We ran DFT (r2SCAN) on tetragonal LaSi<sub>2</sub>Zn (space group I4<sub>1</sub>/amd) and found that its optical reflectivity R at 450 nm is 54 %, its optical reflectivity R at 550 nm is 57 %, its optical reflectivity R at 633 nm is 61 % and its optical reflectivity R at 650 nm is 62 %.

We ran DFT (r2SCAN) on monoclinic Au<sub>9</sub>Mg<sub>2</sub> (space group C2/m) and found that its optical reflectivity R at 450 nm is 47 %, its optical reflectivity R at 550 nm is 74 %, its optical reflectivity R at 633 nm is 82 % and its optical reflectivity R at 650 nm is 83 %.